- adsorbed cyclic C(CH2CH3)(SiH3)CHCHCHCH on the CoSi2(110) surface exposing both Co and Si: rev-vdW-DF2 zero-point energy change on adsorption -0.05 eV, net Bader charge on the adsorbate -0.36 e, work function change on adsorption (one adsorbate per 1.21 nm²) -0.79 eV, highest harmonic wavenumber of the adsorbate 3109 cm-1
- TiCl4 on the Si/Ti-terminated C54 TiSi2(131) surface (a < b < c setting): rev-vdW-DF2 zero-point energy change on adsorption 0.01 eV, net Bader charge on the adsorbate -1.11 e, work function change on adsorption (one adsorbate per 1.11 nm²) 0.32 eV, highest harmonic wavenumber of the adsorbate 350 cm-1
- CH3CH(CH3)CH3 adsorbed on the N-terminated (10-11) surface of ε-TaN: rev-vdW-DF2 zero-point energy change on adsorption 0.01 eV, net Bader charge on the adsorbate -0.04 e, work function change on adsorption (one adsorbate per 1.12 nm²) -0.41 eV, highest harmonic wavenumber of the adsorbate 3007 cm-1
- NiF2(ads) on NiSi(111) with Ni/Si termination: rev-vdW-DF2 (remark: some starts fell apart, so it may be short-lived) zero-point energy change on adsorption 0.03 eV, net Bader charge on the adsorbate -1.75 e, work function change on adsorption (one adsorbate per 1.16 nm²) 0.15 eV, highest harmonic wavenumber of the adsorbate 527 cm-1
- PhEt adsorbed on Mo(111), PhEt: ethylbenzene: rev-vdW-DF2 zero-point energy change on adsorption -0.17 eV, net Bader charge on the adsorbate -1.14 e, work function change on adsorption (one adsorbate per 1.2 nm²) -0.69 eV, highest harmonic wavenumber of the adsorbate 3023 cm-1
- OCHCHCO/Co(0001) adsorption system: rev-vdW-DF2 zero-point energy change on adsorption 0.03 eV, net Bader charge on the adsorbate -1.23 e, work function change on adsorption (one adsorbate per 0.85 nm²) -0.40 eV, highest harmonic wavenumber of the adsorbate 3033 cm-1
- cyclo-CH(CH3)CH2CH2CH2CH2 adsorbed on Rh(111): rev-vdW-DF2 zero-point energy change on adsorption -0.08 eV, net Bader charge on the adsorbate 0.04 e, work function change on adsorption (one adsorbate per 1.01 nm²) -0.72 eV, highest harmonic wavenumber of the adsorbate 2993 cm-1
- cyclo[CH2CH2CH2CH2CH2] adsorbed on Ru(0001): rev-vdW-DF2 zero-point energy change on adsorption -0.08 eV, net Bader charge on the adsorbate 0.01 e, work function change on adsorption (one adsorbate per 1.02 nm²) -0.78 eV, highest harmonic wavenumber of the adsorbate 2999 cm-1
- adsorbed Br atom on Si-terminated t-MoSi2(112): rev-vdW-DF2 zero-point energy change on adsorption 0.02 eV, net Bader charge on the adsorbate -0.64 e, work function change on adsorption (one adsorbate per 1.24 nm²) 0.28 eV, highest harmonic wavenumber of the adsorbate 187 cm-1
- Al(CH3CH(CH2)CH3)2(Me-amd) adsorbed on Al-terminated θ-CuAl2(001), Me-amd: N,N'-dimethylacetamidinate: rev-vdW-DF2 zero-point energy change on adsorption 0.02 eV, net Bader charge on the adsorbate -1.67 e, work function change on adsorption (one adsorbate per 1.83 nm²) -0.27 eV, highest harmonic wavenumber of the adsorbate 3005 cm-1
- AlFI2(ads) on NiAl(110) with Al/Ni termination: rev-vdW-DF2 (remark: a bond is so stretched that an adsorbate may be little more than its pieces; some starts fell apart, so it may be short-lived) zero-point energy change on adsorption 0.01 eV, net Bader charge on the adsorbate -0.21 e, work function change on adsorption (one adsorbate per 0.94 nm²) 0.06 eV, highest harmonic wavenumber of the adsorbate 538 cm-1
- NH3/Ni(111) adsorption system: rev-vdW-DF2 zero-point energy change on adsorption 0.1 eV, net Bader charge on the adsorbate 0.14 e, work function change on adsorption (one adsorbate per 0.85 nm²) -1.09 eV, highest harmonic wavenumber of the adsorbate 3429 cm-1
- AlHI2* on Al-terminated RuAl(100): rev-vdW-DF2 zero-point energy change on adsorption 0.05 eV, net Bader charge on the adsorbate -0.44 e, work function change on adsorption (one adsorbate per 1.07 nm²) 0.64 eV, highest harmonic wavenumber of the adsorbate 1333 cm-1
- CO2/Pt(111) adsorption system: rev-vdW-DF2 zero-point energy change on adsorption 0.01 eV, net Bader charge on the adsorbate -0.03 e, work function change on adsorption (one adsorbate per 1.29 nm²) -0.07 eV, highest harmonic wavenumber of the adsorbate 2325 cm-1
- atomic Br adsorbed on Mo/N-terminated β-Mo2N(001): rev-vdW-DF2 zero-point energy change on adsorption 0.01 eV, net Bader charge on the adsorbate -0.53 e, work function change on adsorption (one adsorbate per 1.08 nm²) 0.10 eV, highest harmonic wavenumber of the adsorbate 124 cm-1
- chd adsorbed on N/Ti-terminated TiN(100), chd: 1,3-cyclohexadiene: rev-vdW-DF2 zero-point energy change on adsorption 0.01 eV, net Bader charge on the adsorbate -0.17 e, work function change on adsorption (one adsorbate per 1.07 nm²) -0.35 eV, highest harmonic wavenumber of the adsorbate 3084 cm-1
- HCl adsorbed on the Si-terminated (112) surface of tetragonal WSi2: rev-vdW-DF2 zero-point energy change on adsorption 0.02 eV, net Bader charge on the adsorbate -0.08 e, work function change on adsorption (one adsorbate per 1.24 nm²) 0.26 eV, highest harmonic wavenumber of the adsorbate 2506 cm-1
- CH3F adsorbed on Al/Rh-terminated RhAl(110): rev-vdW-DF2 zero-point energy change on adsorption 0.02 eV, net Bader charge on the adsorbate -0.09 e, work function change on adsorption (one adsorbate per 1.01 nm²) -0.68 eV, highest harmonic wavenumber of the adsorbate 3072 cm-1
- SiCl3F adsorbed on Si-terminated Mo5Si3(110): rev-vdW-DF2 zero-point energy change on adsorption 0.02 eV, net Bader charge on the adsorbate -0.05 e, work function change on adsorption (one adsorbate per 1.01 nm²) 0.08 eV, highest harmonic wavenumber of the adsorbate 899 cm-1
- AlCl2F* on Al-terminated Al3Ta(110): rev-vdW-DF2 zero-point energy change on adsorption 0.01 eV, net Bader charge on the adsorbate -0.97 e, work function change on adsorption (one adsorbate per 1.4 nm²) 0.50 eV, highest harmonic wavenumber of the adsorbate 473 cm-1
- IrCp(CO)2 adsorbed on Si-terminated IrSi(011) (axes b < a < c): rev-vdW-DF2 zero-point energy change on adsorption -0.02 eV, net Bader charge on the adsorbate -1.09 e, work function change on adsorption (one adsorbate per 1.57 nm²) 0.01 eV, highest harmonic wavenumber of the adsorbate 3108 cm-1
- SiH3Cl* on Si-terminated TaSi2(10-12): rev-vdW-DF2 zero-point energy change on adsorption -0.01 eV, net Bader charge on the adsorbate -0.62 e, work function change on adsorption (one adsorbate per 1.53 nm²) 0.05 eV, highest harmonic wavenumber of the adsorbate 2129 cm-1
- Ir(cod)Cp adsorbed on Ir(111), cod: 1,5-cyclooctadiene: rev-vdW-DF2 zero-point energy change on adsorption -0.1 eV, net Bader charge on the adsorbate 0.36 e, work function change on adsorption (one adsorbate per 1.61 nm²) -1.57 eV, highest harmonic wavenumber of the adsorbate 3150 cm-1
- Si2Cl6* on Si-terminated NbSi2(10-12): rev-vdW-DF2 zero-point energy change on adsorption 0.02 eV, net Bader charge on the adsorbate -0.08 e, work function change on adsorption (one adsorbate per 1.53 nm²) -0.10 eV, highest harmonic wavenumber of the adsorbate 581 cm-1